DFT results

formula; symmetry; case; functional; remark; result
La₃Pt₂RhSn₃ (10-10) surface; P-62m; film thickness 19.7 Å; MS-PBEl; -; density of states within about 0.2 eV of the Fermi level 0.424 states/eV per atom
InMgZn; -; (11-20)-cut slab, approximately 9 Å thick, with Tl on the outermost In sites; vdW-DF3-opt1; -; work function 4.17 eV
BaI₂O₆; C2/c; substitutional cesium on the barium site (Cs_Ba), 1/4 substitution; DFT-r2SCAN; -; substitution energy 5.95 eV
Se₃Sn₃Te; P2₁/m; -; optB86b-vdW; doubtful: it includes the strain energy of another functional's geometry; energy of formation -0.31 eV per atom
LaO₂; Immm; -; SevenNet-0+D3(BJ) (machine-learned potential); -; energy of formation -2.94 eV per atom
BaNb₄O₁₅Sr₄; P3m1; -; DFT-r2SCAN; doubtful: the cell and its end members may not have kept one structure; energy of mixing from Ba5Nb4O15 and Sr5Nb4O15 in the P-3m1 structure -1.386 meV/atom
Ti3Ta2NbRu6; I4/mmm; neutral Ti vacancy (site 1 of 2), 24-atom cell; rev-vdW-DF2; -; density of states within about 0.4 eV of the Fermi level 0.614 states/eV per atom
RbCdInI6; P312; -; DFT-r2SCAN; -; "elastic constant C33 9.74 GPa; elastic constant C44 4.91 GPa; Poisson's ratio (Hill average) 0.321; longitudinal speed of sound in a polycrystal 2.007 km/s; transverse speed of sound in a polycrystal 1.031 km/s; elastic Debye temperature 95.91 K"
Ba4As2S; Fd-3m; -; r²SCAN+D3(BJ); -; hole mass (harmonic mean over directions) 1.599 m_e
AgIn₄Ni; P4/mmm; neutral nickel-on-indium antisite (Ni_In), 24-atom cell, chemical potentials of the pure elements; SevenNet-0 (machine-learned potential); -; defect formation energy 0.98 eV
Ag₂ScZn; Cmcm; -; DFT-PBEsol; -; volume 17.2 Å³ per atom
Ge₂Mn₂Tm; I4/mmm; -; DFT-r2SCAN; doubtful; volume 18.5 Å³ per atom
L12 Tl₃Yb (111) surface; -; film thickness 8.2 Å; DFT-HSE06; 4f levels left out; calculated band gap 0.00 eV
double perovskite IrLa₂O₆Zn (010) surface; -; film thickness 5.7 Å; vdW-DF-C09; -; electron affinity 4.36 eV
stannite Cu₂HgSnTe₄; -; substitutional titanium on the mercury site (Ti_Hg), 1/4 substitution; DFT-r2SCAN; doubtful; "net spin moment of the cell 0.447 μB; largest spin moment on one atom 0.682 μB"
Cs2VF4; I4/mmm; (001) surface, 14.6 Å film; vdW-DF2; not the ground state; work function 1.85 eV
NbO₅V (010) surface; P2₁/m; film thickness 5.5 Å; HISS; -; calculated smallest direct gap 4.677 eV
AlAs₂In₇P₆; R3m; neutral indium vacancy defect (Vac_In) (site 6 of 7), 48-atom simulation cell; DFT-PBEsol; doubtful: the moment doesn't fit the electron count, so bands are partly filled on this k-mesh; "net spin moment of the cell 0.538 μB; largest spin moment on one atom 0.067 μB"
In₃Se₄; -; freestanding sheet; rev-vdW-DF2; -; density of states within about 0.4 eV of the Fermi level 0.186 states/eV per atom
AuOY (100) surface; P4/nmm; film thickness 9.5 Å; HISS+SOC; -; calculated band gap 0.26 eV
PbSr₄Te₅; I4/mmm; -; DFT-r2SCAN; -; calculated band gap 1.73 eV
PSb₃Si₂Zn₂; C2; -; PET-MAD-S 1.6+D3(BJ) (machine-learned potential); -; volume 24.6 Å³ per atom
N₄OTi₈; P-4m2; neutral nitrogen vacancy defect (Vac_N) (site 3 of 3), 26-atom cell, chemical potentials of the pure elements; DFT-PBEsol; -; defect formation energy 4.21 eV
In₃La₄ (10-10) surface; R-3; film thickness 8.4 Å; HSEsol; doubtful: it includes the strain energy of another functional's geometry; surface energy 0.89 J/m²